Simulation summary

CF₃C(O)O on O-precovered Ir(111) (5.8 O/nm²) (cell cross-section 1.03 nm^2) was studied in rev-vdW-DF2, where its closest O(ads)–Ir(surf) contact equals 2.11 angstrom, its oxygen–carbon bond length in the adsorbate equals 1.26 angstrom, its carbon–carbon bond length in the adsorbate equals 1.55 angstrom and its d_max(C-F) within the adsorbate equals 1.35 angstrom.